DFT results

We ran DFT (PBEsol) on Ru(Fe) in AuFePd2 [P4/mmm, no. 123] (1 out of 8) and found that its near-Fermi-level density of states (DOS, window half-width ≈ 0.4 eV) is 0.755 states/eV per atom, its spin polarisation in the vicinity of the Fermi level is -34.24 %, its net spin magnetic moment per cell is 26.08 μ_B and its maximum local spin moment is 3.191 μ_B.

We ran DFT (PBEsol) on Pt(Pd) (next to 2 Ge and 9 Pd) in GePd5 [C2/m, no. 12] (1 out of 30) and found that its near-Fermi-level density of states (DOS, window half-width ≈ 0.4 eV) is 0.762 states/eV per atom.

We ran DFT (PBEsol) on Al5Ir4Pt(110) [P4/mmm, no. 123] (6.2 Å slab) and found that its near-Fermi-level density of states (DOS, window half-width ≈ 0.2 eV) is 0.572 states/eV per atom.

When neutral Te(Ga) (site 4 of 4) in Ga4S3Te [P3m1, no. 156] (32-atom supercell, referenced to the pure elements) is calculated with r2SCAN+D3(BJ)-ATM, the E_form is 3.77 eV.

When C(N) (next to 3 Al and 3 In) in AlInN4Sc2 [R3m, no. 160] (1 out of 16) is calculated with DD-PBE0 (remark: doubtful: a missing or small moment may come from starting with too little spin, or none), the calculated maximum bandgap in the neighbourhood of the Fermi energy is 1.137 eV, the net spin magnetic moment per cell is 0.000 μ_B and the maximum local spin moment is 0.000 μ_B.

We ran PET-OMAD-S (machine-learned potential) on Cs3La3STe5 [Cm, no. 8] and found that its vt (polycrystal) is 1.484 km s⁻¹ and its θD from the mean sound velocity is 143.9 K.

When Ag4Al3 [I4/mmm] is calculated with BLYP (remark: doubtful), the near-Fermi-level density of states (DOS, window half-width ≈ 0.2 eV) is 0.314 states/eV per atom.

We ran r2SCAN+SOC on TiRhPdCu [Pmmm] and found that its near-Fermi-level density of states (DOS, window half-width ≈ 0.4 eV) is 0.377 states/eV per atom.